{"compound": "amorphous SiO2 terminated with free OH groups at 1.4 per nm²", "system": "etch step (*O)3SiF + HF(g) + NH3(g) → (*O)2SiF2 + *OH + NH3(g) (HF breaking the Si-O back bond, with NH3 as the proton's relay), Si center, neighbors before reaction F (1.58 Å), O (1.62 Å), O (1.64 Å) and O (1.66 Å), scission of the 1.66 Å bond, 1.45 nm² cell", "method": "rev-vdW-DF2//r2SCAN+rVV10", "remark": "r2SCAN+rVV10 missed its lab check on barriers; a barrierless path may exist; a higher saddle may lie on the way; one patch of a glass that a learned potential made; one site of one small amorphous model; other bonds change too; the saddle covers only a later part of the step; the surface is metastable, as it has a lower form", "overall E_a (max. rise from any state to a later one, incl. desorption) [eV]": 0.60}
{"compound": "TMSCl adsorbed on the clean Ag(111) surface", "system": "not dissociated, surface concentration 0.87E14 cm-2", "method": "r2SCAN+rVV10", "sum of the net atomic Bader charges over the adsorbate [e]": -0.02, "change in surface work function due to the adsorbate [eV]": -0.77}
{"compound": "attack of aqueous HF that severs the Zn–O bond of Zn(OH)(H2O)2–OGa(OH)2(H2O) (a molecular model of indium, gallium, zinc or tin oxides such as IGZO or ITO)", "system": "3 extra explicit H2O, [etchant] = 1 M, incoming ligand coordinates to the metal first", "method": "ωB97M-V/SMD//B3LYP-D4", "remark": "this method missed its lab check; the metal has fewer neighbors than in many solids, so may react far more easily than its film; the metal may hold too few waters; ωB97M-V's barriers on metals are below measured ones; forms with a further bridge, which can be much lower, were left out", "largest free energy barrier at 25 °C measured from the reactants or any preceding minimum [kJ/mol]": 30.6, "log10 of the Eyring rate constant per bond (s⁻¹) at 25 °C and 1 M etchant": 7.4}
{"compound": "interstitial B at the coincidence interface of C54 TiSi2(001) with N-terminated wurtzite AlN(000-1)", "system": "interfacial area of 0.79 nm² per solute, 4:9 surface-cell matching, rotated 0.1°, strains of 2.5% and 1.9% applied to AlN, a the shortest and c the longest lattice axis", "method": "RPBE", "remark": "not checked against measurements; an idealized interface, with no sites tried inside the AlN", "E_seg at the most stable site, relative to a bulk TiSi2 interstitial site (negative = bound) [eV]": -1.81}